DFT results

FeMn4 [I4/m], P = 12 GPa | DFT-PBEsol | change in volume: -4.973 %
La2Ge2Se [R-3m], P = 8 GPa | DFT (r2SCAN) | change in volume: -9.328 %
Ga2Al3P2Sb3 [R3m], at 3 GPa | hybrid DFT (HSE06) | change in volume: -4.101 %
La4Ag3Zn [P4/mmm], P = 8 GPa | DFT (r2SCAN) | change in volume: -11.14 %